Simulation summary

Q: What does LAK give for W3Mo5 (C2) (+2.4% biaxial strain in the (001) plane)?
A: The DOS within ~0.2 eV of E$_{F}$ is 0.483 states/eV per atom.

Task: estimate the PBE result for Ti$_{3}$CoPd$_{2}$Ge$_{3}$ (Amm2) (+1% uniaxial strain along [100], other dimensions held).
Answer: DOS within ~0.2 eV of E$_{F}$ 0.794 states/eV per atom, strain energy per atom 1.006 meV per atom and σ$_{uniaxial}$ (tensile > 0) 1.982 GPa